Simulation summary

When a near-interface hydrogen interstitial in a-Al₂O₃/bixbyite-In₂O₃(001) (host a-Al₂O₃, depth from interface 2: 4.9 Å, bonded neighbors: 1 O at q = +1, 2 Al at q = -1) is calculated with r²SCAN (remark: one site in one model; one charge is only metastable; its depth differs with its charge; the same calculation in HSE06 missed its lab check), the ε(+1/-1) − E_VBM of bixbyite In₂O₃ is 3.05 eV.